According to r2SCAN, a peroxide defect formed by hole self-trapping (charge state +2) in a-InGaZnO4 (on atoms within a few Å of an O site at the top of the valence band, originally bonded to Zn at 1.97 Å, Ga at 1.99 Å, In at 2.13 Å, Zn at 2.16 Å) (remark: a learned potential made the glass; not checked against measurements, and a related check on crystals missed; a single hole may be bound too weakly; one site in one model) has a double donor level (2+/+) below E_c of 1.13 eV and a double donor level (2+/+) above E_v of 0.31 eV.